Calculated properties

At the HSE06@PBE level, Al$_2$TlKF$_8$ (space group Cmmm, No. 65) shows a computed energy gap of 6.3 eV.

According to DFT-HSE06, ordered Hg$_{0.5}$Zn$_{0.5}$S$_{0.5}$Se$_{0.5}$ (space group R3m, No. 160) has a computed energy gap of 0.8 eV.

At the mBJ level, ZrPbSr$_2$O$_6$ (space group P4/mmm, No. 123) (4.5 GPa) shows a computed energy gap of 1.8 eV.

According to PBE+D4, Al$_4$Cu (space group I4/mmm, No. 139) has a computed energy gap of 0.0 eV.

At the LAK level, VTi$_3$O$_8$ (space group C2/m, No. 12) (ε$_{biax}$ = +1.5% in the (100) plane) shows a computed energy gap of 0.4 eV.

At the DFT-PBE level, ordered CuIn$_{0.75}$Ga$_{0.25}$O$_2$ (space group P2/m, No. 10) shows a computed energy gap of 0.4 eV.

At the HSE06@PBE level, SnSiO4 (space group P21/c) shows a computed energy gap of 4.1 eV.

At the PBE+rVV10L level, CdSiSeTe2 (space group R3m) (-3.6% biaxial strain in the (0001) plane) shows a computed energy gap of 0.0 eV.